Simulation summary

monoclinic Nb6C5 (space group C2/m), Hf substituting for Nb (site 1 of 2), 1 in 18; r2SCAN+SOC (remark: doubtful: it includes the strain energy of another functional's geometry); substitution energy E_sub: -0.9 eV
Zn5CdSSe5 (space group No. 8), neutral zinc-site vacancy (site 5 of 5), simulation box of 36 atoms; DD-r2SCANH (remark: doubtful: the k-mesh, or the interpolation on it, may be too coarse); total magnetic moment per cell: 2 μ_B; max. atomic spin moment m_s: 0.230 μ_B
Ga5Co4Mn (space group No. 123), (110) face, film thickness 5.9 Å; PBEsol (remark: doubtful); magnetic moment: 0.4 μB per atom
BiYK2S4 (space group No. 10), neutral native yttrium interstitial, simulation box of 32 atoms; PBEsol; total magnetic moment per cell: 1 μ_B; max. atomic spin moment m_s: 0.257 μ_B